With harmonic transition-state theory on optB88-vdW//rev-vdW-DF2, we obtain for the reaction W(CH3NCH2)(N(CH3)2)* → W(N(CH3)2)* + CH3NCH2* on W(110) (remark: the same calculation in rev-vdW-DF2 missed its lab check on barriers) a log10 of the forward rate constant in s⁻¹ at 200 °C of 1.3, a log10 of the forward rate constant in s⁻¹ at 300 °C of 3.4, a log10 of the forward rate constant in s⁻¹ at 400 °C of 4.9 and a lg(k_rev/s⁻¹) at 300 °C, site-normalised, unit coverages of 8.3.
Calculations on dicarbonyl(cyclopentadienyl)cobalt adsorbed on a full inhibitor layer of acetylacetone (enol) (bound by Hacac → C5H7O2* + ½ H2; 2.5 per nm²), less one molecule per cell, on bare Ru(0001) (1.57 nm² cell) with r2SCAN+rVV10 yield a shortest hydrogen–ruthenium distance, from the molecule to the surface of 2.30 Å, a height of the precursor Co atom above the topmost heavy atom of the undisturbed layer of 2.0 Å and a net Bader charge of the adsorbed molecule of -0.03 e.
Calculations on the gas-phase ligand-exchange reaction MoO2F2 + AlH(CH3)2 → MoH(O)2F + Al(CH3)2F with CCSD(T)//ωB97X-D3(BJ) (remark: not checked against measurements; its basis overbinds saddles with such heavy atoms, so the barrier is probably too low) yield a H(TS) − ΣH(isolated starting reactants) at 298 K for step 2 of 2 on the singlet path of -122.9 kJ/mol.
Calculations on titanium-doped HfO2, orthorhombic, space group Pbcn (No. 60), 6.25% cation-site doping (on a (001) polar-phase template at -1% epitaxial strain, in its own energetically favored orientation, one Hf30Ti2O64 quasirandom configuration) with HSE06 on r2SCAN+rVV10 geometries (remark: not checked against measurements) yield a total energy difference with respect to the Pca2_1 ferroelectric film of -38.3 meV per formula unit.
Calculations on the gas-phase reaction Sn(OMe)4 + HF → SnF(OMe)3 + MeOH with ωB97M-V//PBE0-D3(BJ) (remark: not checked against measurements; the saddle lies below the separated products; the reactants first form a complex; the barrier from the reactants' complex may be much higher) yield an enthalpy of activation at 298 K (one step, relative to separated reactants) of -38.5 kJ/mol, a single-step activation free energy from separated reactants at 298 K and 1 bar of 6 kJ/mol, a single-step activation free energy from separated reactants at 500 K and 1 bar of 35 kJ/mol and a single-step activation free energy from separated reactants at 700 K and 1 bar of 64 kJ/mol.
Calculations on BH3* dissociation to BH2* + H* on (CH3)3CN/Mo(110) with 1.7 (CH3)3CN species/nm² (A = 1.75 nm²) with harmonic transition-state theory on rev-vdW-DF2 (remark: this method missed its lab check on clean surfaces' barriers; any barrier to entering the layer is left out) yield a log10 of the unblocked reaction probability per gas-surface encounter at 300 °C (no blocking by the layer) of 0.0.
With PBEsol, we obtain for Y5Al3C4 in P4/mbm (r2SCAN structure) an average Fermi velocity of 2.99 ×10⁵ m/s.
Calculations on the silyl-transfer reaction GeH4 + SiH4 → GeH3SiH3 + H2 in the gas phase with PBE0-D3(BJ)//ωB97X-D3(BJ) (remark: not checked against measurements) yield an enthalpic barrier at 298 K from infinitely separated reactants along the singlet reaction path of 266.3 kJ/mol.
With HSE06-D3//r2SCAN+rVV10, we obtain for Zr(NMe2)4 adsorbed on bare Si0.5Ge0.5(100), with buckled dimers (p(2×2)) (undissociated, 0.82 molecules/nm²) (remark: the same calculation in r2SCAN+rVV10 missed its lab check; one random arrangement of the alloy) an adsorption energy (negative if bound) of -4.31 eV.
Calculations on the H2PO4⁻-induced splitting of the Si–N bond of the water-solvated silicon nitride cluster Si(OH)3-NH2 (3 added explicit waters, c(etchant) = 1 mol/L, along the associative path) with LC-ωPBE-D3(BJ)/SMD//B3LYP-D4 (remark: this method missed its lab check; the change with temperature is unreliable; ωB97M-V's Si-N barriers are far below those from measured etch rates) yield a log10 k (Eyring, per bond, k in s⁻¹, 80 °C, 1 M etchant) of 7.8 and a log10 k (Eyring, per bond, k in s⁻¹, 160 °C, 1 M etchant) of 7.1.
With r2SCAN, we obtain for an interstitial O2 molecule in amorphous In-Ga-Zn oxide (In:Ga:Zn = 2:3:1) (at a site beside a void where it rests at charge 0 as a triplet O2 molecule, with O bonded to In at 2.56 Å, and O bonded to no metal) (remark: a learned potential made the glass; not checked against measurements, and a related check on crystals missed; one site in one model) a correlation energy U of -0.20 eV.
With ωB97M(2)//PBE0-D3(BJ), we obtain for the gas-phase reaction GeH3(hmds) → GeH2 + SiMe3(NHSiMe3) (hmds: bis(trimethylsilyl)amido) (remark: not checked against measurements) a 298 K reaction enthalpy of 160.6 kJ/mol.
Calculations on substitutional P on the O site (P_O) in α-stannous oxide with HSE06 (remark: this method missed its lab check) yield a highest stable charge q of 0.00 e and a lowest stable charge state of -1 e.
Calculations on Cr on Si's site in diamond cubic Si in Fd-3m (in its lowest form at each charge) with DD-r2SCAN yield an elastic dipole P at charge 0, with Pij = P δij (positive for expansion of the host) of 2.7 eV.
Calculations on a surface Ni atom (bonded to H, 6 Al and 4 Ni, and to B of the adsorbate; 0.1 Å below the adsorbate-free surface's top heavy atom) beside reacted B2H6 (split into B2H5 (on Al and Ni) and H (on Ni)) on bare (110) face of NiAl (θ = 1.08 nm⁻²) with r2SCAN ΔSCF on r2SCAN+rVV10 geometries (remark: its lab check passed, but had no case like this; other products may be lower) yield a BE(Ni 2p3/2) relative to the Fermi edge with single-line experimental calibration of 852.91 eV, a binding energy offset of the nickel 2p3/2 photoemission peak from the substrate's own peak of 0.04 eV, an initial-state component of the Ni 2p3/2 binding energy shift with respect to the substrate line of 0.02 eV and a core-hole screening contribution to the Ni 2p3/2 BE shift relative to the substrate signal of 0.02 eV.
With r2SCAN+rVV10, we obtain for the reaction Pb (adatom) + Si (top layer) → Pb (top layer) + Si (adatom) (an adatom's exchange into the top layer) on 2×1 reconstruction of the clean Si(001) surface (surface supercell of 2.36 nm²) (remark: not checked against measurements) a reaction energy ΔE of 0.33 eV.
Calculations on an isolated neutral Br–Tc atom pair (lowest electronic state found, unrestricted calculation) with scalar-relativistic LDA (remark: unlike r2SCAN's) yield a difference between the numbers of majority- and minority-spin electrons at 1.5 Å of 0.00.
Calculations on HfCl4 adsorbed on amorphous Si3N4 with 4.3 F and 4.3 NH per nm² (1.16 nm² cell, gas at 10 Pa) with transition-state theory on rev-vdW-DF2//r2SCAN+rVV10 (remark: not checked against measurements; one patch of a glass that a learned potential made; the slab has a lower form) yield a lg θeq for molecular adsorption at 250 °C, with no reactions considered of -6.1.
With transition-state theory on RPBE//r2SCAN+rVV10, we obtain for the reaction N-H* + AlMe2Cl → N-AlMeCl* + CH4 (first ligand exchange) on AlN(10-10), with one NH2 on each top Al and one H on each top N (0.93 nm² cell) (remark: r2SCAN+rVV10 missed its lab check on barriers) a log₁₀ of the rate of crossing the barrier from the gas, per free site, in s⁻¹, at p = 1 Torr and T = 300 °C of -6.3, a log₁₀ of the rate of crossing the barrier from the gas, per free site, in s⁻¹, at p = 1 Torr and T = 400 °C of -5.5, a log10 of the rate coefficient in s⁻¹ for crossing the barrier out of the adsorbed state at 100 °C of -1.0, a log10 of the rate coefficient in s⁻¹ for crossing the barrier out of the adsorbed state at 200 °C of 1.9, a log10 of the rate coefficient in s⁻¹ for crossing the barrier out of the adsorbed state at 300 °C of 3.8 and a log10 of the rate coefficient in s⁻¹ for crossing the barrier out of the adsorbed state at 400 °C of 5.1.
With RPBE ΔSCF on r2SCAN+rVV10 geometries, we obtain for a surface Co atom (bonded to 9 Co, and to 2 F of the adsorbate; 0.1 Å above the adsorbate-free surface's top heavy atom) beside reacted F2 (split into 2 × F (on Co)) on bare Co(0001) (coverage 1.19 per nm²) (remark: its lab check passed, but had no case like this; its calibration, in a metal, may not carry over; other products may be lower; about the mean of a spin-split line) a BE(Co 2p3/2) relative to the Fermi edge with single-line experimental calibration of 778.10 eV.
Calculations on an O atom (neighbours Zn at 2.02 Å (which has 4 O), Zn at 2.04 Å (4 O), In at 2.13 Å (5 O), In at 2.57 Å (6 O), In at 2.62 Å (5 O); 1.77 Å from the defect) at an O vacancy (charge +2; the missing O was bonded to 3 In and 1 Zn; nearest metals In at 2.0 Å, In at 2.2 Å, In at 2.6 Å, Zn at 2.8 Å and Zn at 2.9 Å) in amorphous In-Zn oxide (In:Zn = 1:3) (1 eV broadening, energy scale calibrated to ZnO's measured peak) with r2SCAN with a full core hole (remark: not checked against measurements; a learned potential made the glass; includes a lasting rearrangement of the glass) yield a peak absorption cross section at the oxygen K edge (1st peak out of 3) of 1.08 Mb, an oxygen K-edge photoabsorption cross section at peak 2 of 3 of 0.76 Mb and an O K-edge NEXAFS cross section at the 3rd of 3 maxima of 0.43 Mb.
With CCSD(T)//ωB97X-D3(BJ), we obtain for the gas-phase dissociative electron attachment e⁻ + ZnMe(GeH3) → ZnMe + GeH3⁻ (remark: not checked against measurements) a thermochemical threshold at 0 K of 1.37 eV.
Calculations on an O atom (bonded to 1 In and 2 Ga at 1.81 to 2.10 Å) in reduced-density amorphous InGaZnO4 (ρ = 5.24 g cm⁻³) (quenched structure 7, no defects) with r2SCAN (remark: such values missed their lab check; a learned potential made the glass) yield an electric quadrupole coupling constant C_Q of the O-17 nucleus of 4.54 MHz and a quadrupolar asymmetry of 0.43.
With PBEsol ΔSCF on r2SCAN+rVV10 geometries, we obtain for a Co atom (bonded to 5 C; one of 2 alike) of intact adsorbed dicobalt hexacarbonyl tert-butylacetylene on adsorbate-free Rh (111) facet (θ = 1.01 nm⁻²) (remark: its lab check passed, but had no case like this; its calibration, in a metal, may not carry over; at best metastable, as a reacted form is lower; less sure for a transition metal in a compound) a BE(Co 2p3/2) relative to the Fermi edge with single-line experimental calibration of 779.57 eV.
Calculations on HF-assisted hydrolysis of the Si–H bond of the silicon cluster model SiH(SiH3)2-H in aqueous solution (3 added explicit waters, c(etchant) = 1 mol/L, along the associative path) with DLPNO-CCSD(T)/CBS//B3LYP-D4 plus ωB97M-V/SMD solvation (remark: this method missed its lab check) yield a Gibbs free energy of the reactant complex relative to the separated reactants at 25 °C of 34.7 kJ/mol, a Gibbs free energy difference ΔG at 25 °C of transition state 1 (Si-O formation accompanied by H transfer) with respect to the sum of the isolated reactants of 149.9 kJ/mol, a G_rel of the intermediate (adduct, 25 °C, separated reactants as reference) of 141.5 kJ/mol and a ΔG of the product complex vs. separated reactants (25 °C) of -12.8 kJ/mol.
With r2SCAN-D4//ωB97X-D3(BJ), we obtain for the formation of RhOCl3 and N2 from RhCl3 and N2O by gas-phase O-atom transfer (remark: the same calculation in ωB97M-V missed its lab check on transition metals' reaction enthalpies; a ground state's spin is unsure) a ΔHr(T = 298 K) of -135.7 kJ/mol.
With r2SCAN, we obtain for Na on Zn's site at the I2 stacking fault on (0001) in ZnO in P63mc (charge -1) (remark: not checked against measurements) a dopant segregation energy at the site closest to the fault plane, taken from the side of the polar fault with the lower dopant energy, negative values meaning segregation is favored of 0.067 eV and a dopant segregation energy at the most favorable site near the fault, taken from the side of the polar fault with the lower dopant energy, negative values meaning segregation is favored of 0.021 eV.
Calculations on the cleavage of the Si–Ge bond by aqueous HF2⁻ in the Si(OH)3-GeH3 cluster model of SiGe (3 added explicit waters, c(etchant) = 1 mol/L, along the associative path) with ωB97M-V/SMD//B3LYP-D4 (remark: this method missed its lab check; in ωB97M-V/SMD it lies below a neighboring minimum, so is no barrier from that side) yield a free energy of the H-transfer transition state TS3 relative to the isolated reactants at 25 °C of 15.0 kJ/mol.
Calculations on an In atom (bonded to 6 O; 3.65 Å from the defect) at an O vacancy holding one H (charge -1; as H on metal; the missing O was bonded to 3 In and 1 Zn; nearest metals Ga at 1.6 Å, In at 1.7 Å, In at 2.4 Å, Zn at 3.0 Å and In at 3.6 Å) in amorphous multicomponent oxide with In, Ga and Zn cations in a mole ratio of 2:1:1 with r2SCAN (remark: not checked against measurements; a learned potential made the glass; metals trap two of the electrons, and in HSE06 such forms are almost never as stable as charge +1; without the cell's charged background, about 0.2 eV higher per unit of positive charge; with the core hole its sign may differ) yield a ΔEB(In 1s, initial state) with respect to the pristine-film In average of 0.51 eV and an initial-state In 1s core-level binding energy shift relative to the same atom in the defect-free structure of 0.17 eV.
Calculations on polar o-Hf0.5Zr0.5O2 co-doped on the cation sublattice with Sc (6.25%) and Ta (6.25%) (fully relaxed at zero stress, one Hf14Zr14Sc2Ta2O64 special quasirandom structure, uniform switching path that exchanges the polar and spacer layers) with r2SCAN+rVV10 (remark: not checked against measurements) yield a ΔE between final and initial polarization states, E_final − E_initial, with dopants kept on their original sites of 0.8 meV per formula unit and a spontaneous polarization Ps (half the switched charge along c) of 53.9 μC/cm2.
Calculations on the gas-phase dissociative ionization e⁻ + MoCpCl(CO)2 → MoCpCl(CO)⁺ + CO + 2 e⁻ with ωB97M-V//ωB97X-D3(BJ) (remark: not checked against measurements; a ground state's spin is unsure) yield a thermochemical threshold at 0 K of 8.27 eV.
With PBEsol, we obtain for one adsorbed Au atom on an Ir(111) substrate (remark: the same calculation in r2SCAN+rVV10 missed its lab check on metal adatoms) an atomic adsorption energy with respect to the isolated atom (negative means binding) of -3.362 eV.